Computed values

AgIn3La (space group I4mm) was studied in r2SCAN, where its 5d-projected electron count per La site in the occupied bands equals 2.1, its occupied La 5d band center relative to the Fermi level equals -1.93 eV, its 4f-projected electron count per La site in the occupied bands equals 0.1, its occupied La 4f band center relative to the Fermi level equals -1.25 eV, its 4d-projected electron count per Ag site in the occupied bands equals 9.7 and its occupied Ag 4d band center relative to the Fermi level equals -5.41 eV. AgBr4Cl2CuRb2 (space group I4/mmm) was studied in r2SCAN+U+rVV10, where its 4p-projected electron count per Br site in the occupied bands equals 5.5, its occupied Br 4p band center relative to the Fermi level equals -2.19 eV, its 3p-projected electron count per Cl site in the occupied bands equals 5.6 and its occupied Cl 3p band center relative to the Fermi level equals -2.35 eV. B6Ho4O15 (space group C2/c) was studied in r2SCAN, where its 5d-projected electron count per Ho site in the occupied bands equals 1.1, its occupied Ho 5d band centre relative to the VBM equals -2.75 eV, its 2p-projected electron count per B site in the occupied bands equals 1.0, its occupied B 2p band centre relative to the VBM equals -5.21 eV, its 2p-projected electron count per O site in the occupied bands equals 4.9 and its occupied O 2p band centre relative to the VBM equals -2.73 eV. Within r2SCAN, Ga3La2PtZn4 (space group P-4m2) is found to have a 3d-projected electron count per Zn site in the occupied bands of 9.9, an occupied Zn 3d band center relative to the Fermi level of -7.44 eV, a 4s-projected electron count per Ga site in the occupied bands of 1.4, an occupied Ga 4s band center relative to the Fermi level of -6.51 eV, a 4p-projected electron count per Ga site in the occupied bands of 2.9 and an occupied Ga 4p band center relative to the Fermi level of -2.48 eV.